Calculated properties

Crystal; Space group; Functional; Remark; ΔE_f [eV per atom]
ordered CdTe0.5Se0.5; P4mm; PET-OMAD-S (machine-learned potential); doubtful: it includes the strain energy of another functional's geometry; -0.32
Mo2ZrSi2; I4/mmm; DFT-PBEsol; -; -0.42
CdPbSTe; R3m; PET-OMat-S (machine-learned potential); -; -0.43
LaAs2; Cmce; MACE-MPA-0 (machine-learned potential); -; -1.01
In2GaAlSb4; P-4m2; PBE+D3; -; -0.13
SnGe2S3; P4/mmm; DFT-PBEsol; -; -0.30
MoCo2; Fd-3m; DFT-PBE; -; 0.05
Pd4GeSn; P-6m2; rSCAN; -; -0.43